Calculated properties

[HSE06@PBE] CdHgS2 (R3m), +1% uniaxial strain along [11-20], other dimensions held: theoretical E_gap = 0.94 eV
[r2SCAN] PbCdTe2 (P3m1): theoretical E_gap = 0.95 eV
[PET-OMAD-S (machine-learned potential)] Ge2Sb2S5 (#8), uniaxial strain ε = -0.8% along [001]: strain energy Es = 0.364 meV per atom, σ (uniaxial, tension positive) = -0.579 GPa
[PBE] YLuO3 (#156), (0001) in-plane biaxial strain of +2.4%: out-of-plane strain normal to (0001) = -2.559 %